Q: What does r2SCAN+rVV10 give for the etch step (*O)3SiF + HF(g) + H2O(g) → (*O)2SiF2 + *OH + H2O(g) (HF breaking the Si-O back bond, with H2O as the proton's relay) on α-quartz SiO2(10-10) with 7.6 vicinal silanols per nm² (1.31 nm² cell) (remark: the reference surface relaxed to a lower form)?
A: The length of the new Si-F bond in the product is 1.56 Å and the length of the new O-H bond in the product is 0.97 Å.

Q: What does rev-vdW-DF2//r2SCAN+rVV10 give for the reaction Sc* + 3 F* + 3 SiBr4(g) → Sc vacancy + ScBr3(g) + 3 SiFBr3(g) at a top Sc atom (originally bonded to 5 F) on fivefold-coordinated site on ScF3(100) (1.62 nm² cell) (remark: r2SCAN+rVV10 missed its lab check on which materials etch; the vacancy's form may be peculiar to r2SCAN+rVV10)?
A: The overall reaction energy per atom removed is 4.07 eV.

Task: estimate the harmonic transition-state theory on RPBE//rev-vdW-DF2 result for the reaction SiCl* + H* → HCl* + Si* on Co/Si-terminated CoSi(100) precovered with 16.2 Si per nm² (1.17 nm² cell) (remark: the surface itself rearranges; the layer rearranges into a lower form than its reference; the barrier may be far too high, as the path may not begin at the reactant's lowest pose; the layer is metastable).
Answer: log10 of the backward rate constant in s⁻¹ (300 °C, per site at unit coverages) 4.4

Q: What does r2SCAN+rVV10 give for AlCl3 adsorbed on Si(100)-(2×1), with one Cl on each dimer atom (coverage 0.85 per nm², intact)?
A: The deformation energy of the surface is 0.07 eV, the deformation energy of the adsorbate is 0.14 eV, the interaction energy of the deformed adsorbate and surface is -0.69 eV, the nonlocal dispersion term of the adsorption energy is -0.26 eV, the zero-point energy change on adsorption is 0.02 eV and the highest harmonic wavenumber of the adsorbate is 590 cm-1.